DFT results

| compound | symmetry | theory | net spin moment [μB/atom] |
|---|---|---|---|
| Tl3BS3 | C2/c | r²SCAN | 0.00 |
| rhombohedral Ag₃BiS₂Br₂ | #166 | r2SCAN+rVV10 | 0.00 |
| MnCl3 | R-3c | r2SCAN+rVV10 | 1.00 |
| cubic PtBr₄ (platinum(IV) bromide) | #217 | r2SCAN+rVV10 | 0.00 |
| monoclinic NaAsSeS | #9 | r²SCAN | 0.00 |
| triclinic S₅O₄ | #1 | rev-vdW-DF2 | 0.00 |
| orthorhombic NSF₃ | #62 | r2SCAN+D4 | 0.00 |
| RbZnSb | C2/m | r2SCAN+rVV10 | 0.00 |
| monoclinic K₂LiNbO₄ | #7 | r²SCAN | 0.00 |
| tetragonal ordered In₀.₅Al₀.₅P | #122 | r²SCAN | 0.00 |
| tetragonal CuMnSeBr | #129 | PBE | 0.00 |
| orthorhombic Ca₃AlP₃ | #62 | r2SCAN+rVV10 | 0.00 |